compound  space group  case  theory  result  experimental value
chalcopyrite AGS  I-42d  (110) slab, 10.0 Å thin film  r2SCAN+D4  electron affinity (EA) 4.07 eV  -
aluminium selenide  Cc  -  DFT (r2SCAN)  calculated band-gap energy 2.52 eV  band gap 3.1 eV (α, monoclinic)